First-principles data

[r²SCAN] A15 V3Ir, nickel dopant on an iridium site, site fraction 1/8: substitutional energy = 1.71 eV
[r²SCAN] Ge6SnSe8, neutral germanium vacancy in a sheet, 30 atoms/cell: computed largest energy gap near the Fermi level = 0.710 eV, computed occupied-unoccupied gap = 0.710 eV
[LDA] MgMnCu2S4 [I-42m], (100) surface, 8.0 Å film: VBM depth below vacuum = 4.79 eV
[LDA] SrPt5Sb [No. 2], neutral antimony on the platinum site (site 2 of 5), 42 atoms/cell: electronic DOS in a window of about ±0.4 eV centered on the Fermi energy = 0.611 states/eV per atom
[PET-MAD-S 1.6 (machine-learned potential)] Ti4SiN3 [P63/mmc]: elastic constant C44 = 167.8 GPa, Voigt-Reuss-Hill Poisson ratio ν_VRH = 0.236
[SevenNet-l3i5 (machine-learned potential)] BaSrTi2O6 [R3m]: modulus of rigidity (Hill average) = 39.64 GPa, Young's modulus (Voigt–Reuss–Hill average) = 105.8 GPa, elastic constant C11 = 232.7 GPa, elastic constant C12 = 74.19 GPa, elastic constant C13 = 38.48 GPa, elastic constant C33 = 198.8 GPa
[HSE12] (101) Rb2ZrCl4Br2 surface [No. 87], 6.0 Å slab: EA = 2.85 eV
[LDA] ScTaN2O [No. 46] (remark: doubtful: it includes the strain energy of another functional's geometry): ΔH_f = -2.41 eV/atom
[LDA] ordered Mg0.5Zn0.5S [No. 122], neutral sulfur vacancy, supercell size: 32 atoms, reference: pure elements (remark: doubtful: it includes the strain energy of another functional's geometry): formation energy E_f = 4.35 eV
[HSEsol] Cu2CdSnSeTe3 [No. 8] (remark: doubtful): computed largest energy gap near the Fermi level = 0.574 eV
[GGA-PBEsol] Zr4FeAg [No. 124]: cell volume per atom = 19.3 Å³/atom
[LDA+U+SOC] (100) Pb2FeTaO6 surface [No. 87], 5.6 Å slab (remark: not the ground state): net spin moment = 0.50 μ_B/atom
[GGA-PBEsol] (001) AgSn4Sb5 surface [No. 139], 15.0 Å slab (remark: doubtful): electron work function = 4.29 eV
[r²SCAN] (010) Hf3Ti2TaN6 surface [No. 12], 4.7 Å slab: E_surf = 2.82 J/m2
[HSE06] NbPdGe [No. 189], neutral niobium on the palladium site, 27 atoms/cell: electronic DOS in a window of about ±0.4 eV centered on the Fermi energy = 0.464 states/eV per atom
[r²SCAN] NiSn6Bi [C2/m]: cell length a = 13.92 Å, cell parameter along the b axis = 9.412 Å, lattice parameter c = 9.681 Å, mass density = 7.030 g/cm³, mean NN distance = 2.649 Å, angle between the a and c axes of the conventional cell = 133.1 degrees
[MACE-MPA-0 (machine-learned potential)] BaCaPt [P4/nmm], (001) surface, 16.1 Å film: E_surf = 0.28 J/m2
[GGA-PBEsol] Sn3Ge7Si2 [C2], neutral Ge vacancy (site 4 of 6), 36-atom cell, from the pure elements: formation energy E_f = 0.84 eV
[SG4] Ni4AuAl3 [P4/mmm], In substituting for Al (site 1 of 3), 1 in 12: electronic DOS in a window of about ±0.4 eV centered on the Fermi energy = 0.489 states/eV per atom
[r²SCAN] CdAuSn [No. 216]: electronic DOS in a window of about ±0.4 eV centered on the Fermi energy = 0.323 states/eV per atom
[HSE06] (010) HgSn3SbAs surface [No. 11], 8.2 Å slab: computed electronic band gap = 0.00 eV
[LDA] (10-10) Pb2Sn2S3Se surface [No. 166], 4.8 Å slab: VBM depth below vacuum = 4.69 eV
[r²SCAN] KSnF3 [R-3], (10-11) surface, 10.7 Å film: E_surf = 0.28 J/m2
[GGA-PBEsol] TiWO5 [No. 25]: electronic DOS in a window of about ±0.4 eV centered on the Fermi energy = 0.119 states/eV per atom